First-principles data

[B3LYP-D4/C-PCM] first transition state in the aqueous cleavage of the Sb-O bond of Sb(OH)2-OSb(OH)2 (a cluster model of the native oxide of a III-V compound of Sb) by H2O2 (keeping its O-O bond), 3 further explicit waters, etchant at 1 mol/L, associative path; at this point: Sb-O forms and 2 H transfers: distance between the central Sb and the leaving O = 2.094 Å, magnitude of the imaginary wavenumber = 772 cm^-1, r(Sb–O, forming) = 2.429 Å, angle between the incoming and leaving groups at the reaction center = 84 °